Relaxed structures from a DFT study of CHCCCHCHC adsorbed on Rh(211) precovered with 5.6 O per nm²

They can include metastable forms and reference structures, such as a clean host or a free molecule. Learned potentials proposed many of the starting structures, and made any amorphous part.

A slab (C6H3O6Rh72), relaxed in rev-vdW-DF2 with the first 36 atoms held:
87
Lattice="10.4379 0 0 -2.0876 10.227 0 0 0 25" pbc="T T F"
Rh 9.394 0.852 6
Rh 7.307 2.557 6
Rh 5.219 4.261 6
Rh 3.131 5.966 6
Rh 1.044 7.67 6
Rh -1.044 9.375 6
Rh 3.479 0 6.778
Rh 1.392 1.704 6.778
Rh -0.696 3.409 6.778
Rh 7.654 5.114 6.778
Rh 5.567 6.818 6.778
Rh 3.479 8.523 6.778
Rh 5.915 0.852 7.556
Rh 3.827 2.557 7.556
Rh 1.74 4.261 7.556
Rh -0.348 5.966 7.556
Rh 8.002 7.67 7.556
Rh 5.915 9.375 7.556
Rh 0 0 8.334
Rh 8.35 1.704 8.334
Rh 6.263 3.409 8.334
Rh 4.175 5.114 8.334
Rh 2.088 6.818 8.334
Rh 0 8.523 8.334
Rh 2.436 0.852 9.112
Rh 0.348 2.557 9.112
Rh 8.698 4.261 9.112
Rh 6.611 5.966 9.112
Rh 4.523 7.67 9.112
Rh 2.436 9.375 9.112
Rh 6.959 0 9.89
Rh 4.871 1.704 9.89
Rh 2.783 3.409 9.89
Rh 0.696 5.114 9.89
Rh -1.392 6.818 9.89
Rh 6.959 8.523 9.89
Rh 5.221 4.247 10.63
Rh 3.129 5.957 10.628
Rh 1.041 7.666 10.633
Rh -1.052 9.368 10.632
Rh 9.386 0.834 10.694
Rh 7.322 2.548 10.652
Rh 3.482 0.008 11.382
Rh 1.365 1.683 11.434
Rh 9.729 3.412 11.414
Rh 7.661 5.103 11.418
Rh 5.548 6.8 11.405
Rh 3.447 8.515 11.459
Rh 5.936 0.871 12.168
Rh 3.812 2.562 12.202
Rh 1.728 4.246 12.183
Rh -0.349 5.957 12.22
Rh 7.986 7.65 12.178
Rh 5.891 9.375 12.169
Rh 0.047 8.497 12.947
Rh 6.232 3.406 13.002
Rh 4.154 5.129 12.963
Rh 2.071 6.783 12.956
Rh 8.307 1.651 13.124
Rh -2.054 10.184 13.084
Rh 4.452 7.59 13.732
Rh 2.417 0.976 13.785
Rh 0.362 2.566 13.752
Rh 6.577 5.958 13.772
Rh 2.416 9.341 13.859
Rh 8.669 4.303 13.956
Rh 4.882 1.739 14.529
Rh 2.969 3.5 14.623
Rh 0.874 5.178 14.613
Rh -1.388 7.074 14.556
Rh 6.814 8.517 14.591
O 0.607 9.453 14.608
Rh 4.798 10.166 14.567
O 9.119 2.455 14.75
C 5.915 4.04 14.896
O 8.582 9.054 14.89
C 7.113 4.643 15.313
C -0.859 5.386 15.419
O 5.098 8.328 15.447
O 5.178 0.099 15.54
C 4.78 3.514 15.562
O 2.16 4.661 15.9
C 7.553 5.114 16.597
H 4.722 3.543 16.661
C 8.877 5.489 16.671
H 6.863 5.175 17.444
H -1.076 5.858 17.576

A slab (C6H3O6Rh72), relaxed in rev-vdW-DF2 with the first 36 atoms held:
87
Lattice="10.4379 0 0 -2.0876 10.227 0 0 0 25" pbc="T T F"
Rh 9.394 0.852 6
Rh 7.307 2.557 6
Rh 5.219 4.261 6
Rh 3.131 5.966 6
Rh 1.044 7.67 6
Rh -1.044 9.375 6
Rh 3.479 0 6.778
Rh 1.392 1.704 6.778
Rh -0.696 3.409 6.778
Rh 7.654 5.114 6.778
Rh 5.567 6.818 6.778
Rh 3.479 8.523 6.778
Rh 5.915 0.852 7.556
Rh 3.827 2.557 7.556
Rh 1.74 4.261 7.556
Rh -0.348 5.966 7.556
Rh 8.002 7.67 7.556
Rh 5.915 9.375 7.556
Rh 0 0 8.334
Rh 8.35 1.704 8.334
Rh 6.263 3.409 8.334
Rh 4.175 5.114 8.334
Rh 2.088 6.818 8.334
Rh 0 8.523 8.334
Rh 2.436 0.852 9.112
Rh 0.348 2.557 9.112
Rh 8.698 4.261 9.112
Rh 6.611 5.966 9.112
Rh 4.523 7.67 9.112
Rh 2.436 9.375 9.112
Rh 6.959 0 9.89
Rh 4.871 1.704 9.89
Rh 2.783 3.409 9.89
Rh 0.696 5.114 9.89
Rh -1.392 6.818 9.89
Rh 6.959 8.523 9.89
Rh 3.152 5.955 10.641
Rh 1.037 7.683 10.611
Rh 9.396 0.842 10.673
Rh 7.317 2.563 10.661
Rh 5.205 4.243 10.67
Rh -1.072 9.375 10.653
Rh 1.391 1.701 11.397
Rh 9.73 3.403 11.445
Rh 5.553 6.794 11.404
Rh 3.473 8.515 11.41
Rh 1.385 10.218 11.439
Rh 7.641 5.101 11.461
Rh 5.941 0.872 12.144
Rh 3.838 2.532 12.179
Rh 1.707 4.254 12.207
Rh -0.347 5.983 12.151
Rh 8.005 7.658 12.165
Rh 5.869 9.366 12.193
Rh 2.029 6.777 12.892
Rh 0.014 8.519 12.915
Rh 8.29 1.731 13.052
Rh 6.34 3.457 13.11
Rh 8.332 10.12 13.149
Rh 4.146 5.082 13.196
Rh 6.604 5.984 13.746
Rh 2.415 0.775 13.758
Rh 0.336 2.564 13.826
Rh 8.779 4.385 13.8
Rh 4.437 7.627 13.828
Rh 2.365 9.363 13.841
O 9.499 1.16 14.471
Rh 4.926 1.687 14.495
Rh 2.715 3.311 14.526
Rh 4.812 10.195 14.492
Rh 0.773 5.283 14.65
Rh -1.341 6.996 14.614
C 2.583 7.559 14.601
Rh 6.819 8.463 14.578
O -1.757 8.893 14.904
C 5.814 3.428 15.103
C 4.623 4.141 15.08
O 1.624 1.838 15.231
C 3.595 4.996 15.24
O 5.713 7.009 15.272
O 5.249 0.041 15.548
O -1.06 5.266 15.491
C 2.014 6.844 15.716
H 6.548 3.472 15.916
C 2.583 5.59 16.059
H 1.397 7.379 16.445
H 2.442 5.173 17.061

A slab (C6H3O6Rh72), relaxed in rev-vdW-DF2 with the first 36 atoms held:
87
Lattice="10.4379 0 0 -2.0876 10.227 0 0 0 25" pbc="T T F"
Rh 9.394 0.852 6
Rh 7.307 2.557 6
Rh 5.219 4.261 6
Rh 3.131 5.966 6
Rh 1.044 7.67 6
Rh -1.044 9.375 6
Rh 3.479 0 6.778
Rh 1.392 1.704 6.778
Rh -0.696 3.409 6.778
Rh 7.654 5.114 6.778
Rh 5.567 6.818 6.778
Rh 3.479 8.523 6.778
Rh 5.915 0.852 7.556
Rh 3.827 2.557 7.556
Rh 1.74 4.261 7.556
Rh -0.348 5.966 7.556
Rh 8.002 7.67 7.556
Rh 5.915 9.375 7.556
Rh 0 0 8.334
Rh 8.35 1.704 8.334
Rh 6.263 3.409 8.334
Rh 4.175 5.114 8.334
Rh 2.088 6.818 8.334
Rh 0 8.523 8.334
Rh 2.436 0.852 9.112
Rh 0.348 2.557 9.112
Rh 8.698 4.261 9.112
Rh 6.611 5.966 9.112
Rh 4.523 7.67 9.112
Rh 2.436 9.375 9.112
Rh 6.959 0 9.89
Rh 4.871 1.704 9.89
Rh 2.783 3.409 9.89
Rh 0.696 5.114 9.89
Rh -1.392 6.818 9.89
Rh 6.959 8.523 9.89
Rh 5.221 4.241 10.646
Rh 3.132 5.947 10.64
Rh 1.05 7.667 10.62
Rh -1.046 9.368 10.628
Rh 9.392 0.832 10.688
Rh 7.333 2.537 10.663
Rh 3.478 0.01 11.42
Rh 1.374 1.7 11.405
Rh 7.643 5.107 11.442
Rh 5.557 6.801 11.408
Rh 3.473 8.51 11.438
Rh 9.715 3.392 11.496
Rh 5.932 0.872 12.152
Rh 3.815 2.567 12.201
Rh 1.73 4.274 12.164
Rh -0.331 5.97 12.2
Rh 7.988 7.641 12.173
Rh 5.883 9.365 12.163
Rh 0.068 8.52 12.894
Rh 6.248 3.38 13.002
Rh 4.14 5.098 12.961
Rh 2.089 6.819 12.965
Rh -2.012 10.15 13.028
Rh 8.432 1.672 13.131
Rh 2.435 0.868 13.742
Rh 4.467 7.633 13.744
Rh 2.385 9.331 13.745
Rh 0.393 2.603 13.802
Rh 8.682 4.318 13.893
Rh 6.557 5.937 13.913
Rh 4.85 1.658 14.517
Rh -1.294 7.075 14.527
Rh 6.815 0 14.636
Rh 0.834 5.199 14.623
Rh 6.855 8.612 14.606
Rh 2.982 3.496 14.68
O 8.61 0.551 14.848
O -1.68 9.031 14.796
C 5.961 3.91 14.917
O 1.624 1.963 15.181
O 5.661 7.187 15.246
C 7.186 4.452 15.335
C -0.907 5.348 15.411
O 2.971 10.102 15.471
C 4.811 3.414 15.574
O 2.232 4.884 15.808
C 7.616 4.857 16.65
H 4.759 3.399 16.674
C 8.9 5.327 16.705
H 6.947 4.803 17.513
H -1.031 5.681 17.605

A slab (C6H3O6Rh72), relaxed in rev-vdW-DF2 with the first 36 atoms held:
87
Lattice="10.4379 0 0 -2.0876 10.227 0 0 0 25" pbc="T T F"
Rh 9.394 0.852 6
Rh 7.307 2.557 6
Rh 5.219 4.261 6
Rh 3.131 5.966 6
Rh 1.044 7.67 6
Rh -1.044 9.375 6
Rh 3.479 0 6.778
Rh 1.392 1.704 6.778
Rh -0.696 3.409 6.778
Rh 7.654 5.114 6.778
Rh 5.567 6.818 6.778
Rh 3.479 8.523 6.778
Rh 5.915 0.852 7.556
Rh 3.827 2.557 7.556
Rh 1.74 4.261 7.556
Rh -0.348 5.966 7.556
Rh 8.002 7.67 7.556
Rh 5.915 9.375 7.556
Rh 0 0 8.334
Rh 8.35 1.704 8.334
Rh 6.263 3.409 8.334
Rh 4.175 5.114 8.334
Rh 2.088 6.818 8.334
Rh 0 8.523 8.334
Rh 2.436 0.852 9.112
Rh 0.348 2.557 9.112
Rh 8.698 4.261 9.112
Rh 6.611 5.966 9.112
Rh 4.523 7.67 9.112
Rh 2.436 9.375 9.112
Rh 6.959 0 9.89
Rh 4.871 1.704 9.89
Rh 2.783 3.409 9.89
Rh 0.696 5.114 9.89
Rh -1.392 6.818 9.89
Rh 6.959 8.523 9.89
Rh 9.376 0.847 10.612
Rh 7.322 2.561 10.609
Rh 5.211 4.257 10.62
Rh -1.047 9.354 10.647
Rh 3.121 5.951 10.695
Rh 1.034 7.658 10.668
Rh 1.374 1.674 11.411
Rh 9.74 3.4 11.425
Rh 7.657 5.109 11.404
Rh 5.55 6.785 11.444
Rh 1.381 10.208 11.42
Rh 3.453 8.508 11.456
Rh 5.925 0.883 12.164
Rh 3.813 2.53 12.2
Rh 1.73 4.246 12.156
Rh -0.347 5.962 12.185
Rh 7.999 7.65 12.161
Rh 5.899 9.385 12.155
Rh 6.316 3.408 12.893
Rh 8.354 1.694 12.982
Rh 8.303 10.192 12.974
Rh 4.22 5.086 13.073
Rh 2.113 6.777 13.137
Rh 0 8.537 13.208
Rh 0.298 2.485 13.692
Rh 8.626 4.181 13.742
Rh 6.646 5.933 13.733
Rh 4.524 7.652 13.745
Rh 2.512 9.446 13.836
Rh 2.408 0.892 13.868
Rh 7.093 0.098 14.508
Rh 4.968 2.009 14.594
Rh 2.712 3.391 14.592
Rh 0.627 4.983 14.613
Rh 7.011 8.504 14.649
C -1.54 9.194 14.598
O 4.548 3.95 14.811
Rh -1.281 6.912 14.842
C 1.037 8.921 15.033
C 0.746 7.527 15.101
C 1.729 6.521 15.176
O 5.358 0.324 15.407
O 0.985 3.182 15.441
O 9.266 4.972 15.437
O 5.189 8.53 15.392
O 7.234 6.667 15.45
C -0.948 10.155 15.514
C 0.434 10.034 15.744
H 2.566 6.521 15.883
H 0.504 0.603 16.094
H 3.057 0.314 16.549

A slab (C6H3O6Rh72), relaxed in rev-vdW-DF2 with the first 36 atoms held:
87
Lattice="10.4379 0 0 -2.0876 10.227 0 0 0 25" pbc="T T F"
Rh 9.394 0.852 6
Rh 7.307 2.557 6
Rh 5.219 4.261 6
Rh 3.131 5.966 6
Rh 1.044 7.67 6
Rh -1.044 9.375 6
Rh 3.479 0 6.778
Rh 1.392 1.704 6.778
Rh -0.696 3.409 6.778
Rh 7.654 5.114 6.778
Rh 5.567 6.818 6.778
Rh 3.479 8.523 6.778
Rh 5.915 0.852 7.556
Rh 3.827 2.557 7.556
Rh 1.74 4.261 7.556
Rh -0.348 5.966 7.556
Rh 8.002 7.67 7.556
Rh 5.915 9.375 7.556
Rh 0 0 8.334
Rh 8.35 1.704 8.334
Rh 6.263 3.409 8.334
Rh 4.175 5.114 8.334
Rh 2.088 6.818 8.334
Rh 0 8.523 8.334
Rh 2.436 0.852 9.112
Rh 0.348 2.557 9.112
Rh 8.698 4.261 9.112
Rh 6.611 5.966 9.112
Rh 4.523 7.67 9.112
Rh 2.436 9.375 9.112
Rh 6.959 0 9.89
Rh 4.871 1.704 9.89
Rh 2.783 3.409 9.89
Rh 0.696 5.114 9.89
Rh -1.392 6.818 9.89
Rh 6.959 8.523 9.89
Rh 9.375 0.845 10.649
Rh 7.317 2.549 10.65
Rh 5.219 4.255 10.627
Rh 3.127 5.962 10.632
Rh 1.034 7.665 10.648
Rh -1.052 9.372 10.636
Rh 3.479 0.001 11.386
Rh 1.375 1.694 11.412
Rh 9.731 3.413 11.41
Rh 7.664 5.106 11.424
Rh 5.552 6.804 11.414
Rh 3.453 8.515 11.461
Rh 5.929 0.861 12.164
Rh 3.809 2.556 12.201
Rh 1.729 4.248 12.182
Rh -0.349 5.965 12.233
Rh 8 7.662 12.206
Rh 5.92 9.364 12.187
Rh 10.412 0.009 12.955
Rh 6.209 3.402 12.985
Rh 4.146 5.137 12.979
Rh 2.077 6.797 12.971
Rh -0.003 8.509 12.996
Rh 8.294 1.643 13.108
Rh 0.361 2.55 13.741
Rh 4.482 7.601 13.73
Rh 2.391 0.965 13.771
Rh 6.586 5.945 13.786
Rh 8.647 4.247 13.923
Rh 2.392 9.337 13.877
Rh 4.881 1.724 14.523
Rh 4.827 10.175 14.544
Rh 2.956 3.474 14.62
Rh 0.899 5.14 14.615
Rh -1.303 6.933 14.617
Rh 6.984 8.568 14.647
O 0.558 9.465 14.633
O 9.121 2.417 14.739
C 5.89 4.026 14.881
C 7.107 4.586 15.3
C -0.834 5.211 15.435
O 5.222 8.386 15.396
O 5.206 0.085 15.532
O 8.634 8.546 15.488
C 4.763 3.499 15.556
O 2.157 4.605 15.929
C 7.579 4.944 16.61
H 4.709 3.533 16.655
C 8.918 5.241 16.698
H 6.898 4.983 17.465
H -1.01 5.535 17.618

A slab (C6H3O6Rh72), relaxed in rev-vdW-DF2 with the first 36 atoms held:
87
Lattice="10.4379 0 0 -2.0876 10.227 0 0 0 25" pbc="T T F"
Rh 9.394 0.852 6
Rh 7.307 2.557 6
Rh 5.219 4.261 6
Rh 3.131 5.966 6
Rh 1.044 7.67 6
Rh -1.044 9.375 6
Rh 3.479 0 6.778
Rh 1.392 1.704 6.778
Rh -0.696 3.409 6.778
Rh 7.654 5.114 6.778
Rh 5.567 6.818 6.778
Rh 3.479 8.523 6.778
Rh 5.915 0.852 7.556
Rh 3.827 2.557 7.556
Rh 1.74 4.261 7.556
Rh -0.348 5.966 7.556
Rh 8.002 7.67 7.556
Rh 5.915 9.375 7.556
Rh 0 0 8.334
Rh 8.35 1.704 8.334
Rh 6.263 3.409 8.334
Rh 4.175 5.114 8.334
Rh 2.088 6.818 8.334
Rh 0 8.523 8.334
Rh 2.436 0.852 9.112
Rh 0.348 2.557 9.112
Rh 8.698 4.261 9.112
Rh 6.611 5.966 9.112
Rh 4.523 7.67 9.112
Rh 2.436 9.375 9.112
Rh 6.959 0 9.89
Rh 4.871 1.704 9.89
Rh 2.783 3.409 9.89
Rh 0.696 5.114 9.89
Rh -1.392 6.818 9.89
Rh 6.959 8.523 9.89
Rh 7.306 2.542 10.619
Rh 5.209 4.28 10.623
Rh 3.127 5.965 10.64
Rh 1.019 7.669 10.645
Rh 9.379 0.855 10.685
Rh -1.062 9.372 10.671
Rh 1.35 1.699 11.411
Rh 7.651 5.106 11.398
Rh 5.556 6.809 11.431
Rh 1.383 10.218 11.394
Rh 9.715 3.392 11.45
Rh 3.47 8.504 11.453
Rh 5.883 0.808 12.199
Rh 3.857 2.567 12.169
Rh 1.756 4.252 12.169
Rh -0.355 5.953 12.163
Rh 7.98 7.663 12.209
Rh 5.923 9.377 12.151
Rh 6.251 3.415 12.864
Rh 4.106 5.056 13.035
Rh 2.03 6.831 12.974
Rh 8.312 1.729 13.088
Rh -0.011 8.536 13.169
Rh 8.346 10.214 13.188
Rh 2.492 0.977 13.67
Rh 0.301 2.555 13.746
Rh 8.68 4.276 13.739
Rh 6.584 5.868 13.868
Rh 4.446 7.599 13.851
Rh 2.44 9.365 13.917
Rh 0.782 5.13 14.533
Rh 6.889 8.444 14.508
Rh 5.205 1.861 14.584
Rh -1.334 6.774 14.645
C 0.793 7.146 14.627
Rh 4.893 10.122 14.579
Rh 2.806 3.328 14.692
O 4.782 5.819 14.704
O 7.237 1.78 14.873
C -1.146 9.38 14.852
C 0.158 9.854 15.023
O 7.909 5.285 15.264
O 0.964 3.38 15.424
C 1.605 7.962 15.532
O 5.165 8.478 15.559
C 8.508 8.503 15.639
O 4.253 2.93 15.8
C 1.283 9.325 15.767
H 2.368 7.469 16.145
H 1.73 9.894 16.586
H 8.472 8.518 16.737

A slab (O6Rh72), relaxed in rev-vdW-DF2 with the first 36 atoms held:
78
Lattice="10.4379 0 0 -2.0876 10.227 0 0 0 25" pbc="T T F"
Rh 9.394 0.852 6
Rh 7.307 2.557 6
Rh 5.219 4.261 6
Rh 3.131 5.966 6
Rh 1.044 7.67 6
Rh -1.044 9.375 6
Rh 3.479 0 6.778
Rh 1.392 1.704 6.778
Rh -0.696 3.409 6.778
Rh 7.654 5.114 6.778
Rh 5.567 6.818 6.778
Rh 3.479 8.523 6.778
Rh 5.915 0.852 7.556
Rh 3.827 2.557 7.556
Rh 1.74 4.261 7.556
Rh -0.348 5.966 7.556
Rh 8.002 7.67 7.556
Rh 5.915 9.375 7.556
Rh 0 0 8.334
Rh 8.35 1.704 8.334
Rh 6.263 3.409 8.334
Rh 4.175 5.114 8.334
Rh 2.088 6.818 8.334
Rh 0 8.523 8.334
Rh 2.436 0.852 9.112
Rh 0.348 2.557 9.112
Rh 8.698 4.261 9.112
Rh 6.611 5.966 9.112
Rh 4.523 7.67 9.112
Rh 2.436 9.375 9.112
Rh 6.959 0 9.89
Rh 4.871 1.704 9.89
Rh 2.783 3.409 9.89
Rh 0.696 5.114 9.89
Rh -1.392 6.818 9.89
Rh 6.959 8.523 9.89
Rh 7.3 2.538 10.623
Rh 5.197 4.265 10.644
Rh 1.031 7.666 10.645
Rh 9.375 0.858 10.68
Rh 3.12 5.968 10.657
Rh -1.056 9.377 10.658
Rh 1.372 1.7 11.417
Rh 7.646 5.099 11.401
Rh 5.555 6.8 11.429
Rh 3.481 8.513 11.426
Rh 1.385 10.219 11.386
Rh 9.72 3.382 11.458
Rh 5.905 0.832 12.186
Rh 3.815 2.546 12.191
Rh 1.757 4.258 12.172
Rh -0.324 5.966 12.157
Rh 7.998 7.684 12.176
Rh 5.924 9.359 12.165
Rh 6.233 3.408 12.878
Rh 10.432 0.019 13.046
Rh 2.047 6.853 13.022
Rh 8.304 1.765 13.106
Rh 4.111 5.053 13.065
Rh -0.011 8.53 13.058
Rh 2.438 0.79 13.675
Rh 8.703 4.301 13.746
Rh 2.389 9.371 13.696
Rh 0.331 2.524 13.769
Rh 4.463 7.637 13.833
Rh 6.626 5.908 13.896
Rh 0.735 5.154 14.445
Rh -1.381 6.81 14.409
Rh 7.028 8.532 14.473
Rh 5.084 1.813 14.573
Rh 2.781 3.279 14.633
Rh 4.851 10.158 14.563
O 4.816 5.859 14.693
O 7.133 1.818 14.845
O 7.967 5.345 15.276
O 0.966 3.486 15.419
O 5.361 8.541 15.475
O 4.118 2.785 15.843
